PBEsol gives epsilon-Cu3Sn(100) surface in No. 59 (film thickness 6.4 Å) a density of states within about 0.2 eV of the Fermi level of 0.365 states/eV per atom.